zinc-blende InP, Mg<sub>In</sub>, N<sub>defect</sub> = 1e20 cm^-3, charge state -1, free-carrier scattering omitted by PBEsol (partly with r2SCAN force constants) + T-matrix and Boltzmann transport (remark: the same calculation in r2SCAN missed its lab check on dopants that give free carriers; the defect's scattering is probably a little low; the change in the bonds probably reaches beyond the atoms calculated) → LTC at 300 K with a 20 nm boundary MFP 3.67 W m⁻¹ K⁻¹, LTC at 300 K with a 100 nm boundary MFP 8.04 W m⁻¹ K⁻¹, LTC at 300 K with a 1000 nm boundary MFP 16.5 W m⁻¹ K⁻¹
gas-phase dissociative electron attachment e⁻ + Co(CO)(NO)(OH2) → Co(NO)(OH2)⁻ (as loosely held pieces) + CO by CCSD(T)//ωB97X-D3(BJ) (remark: not checked against measurements; some of this molecule's thresholds have a large triples correction) → 0 K thermochemical limit for the reaction 1.26 eV